compound  space group  system  method  remark  ΔE_sub [eV]
TaMoS3Te  Pm  N substituting for S (site 1 of 6), 1 in 12  r2SCAN  doubtful: it includes the strain energy of another functional's geometry  2.0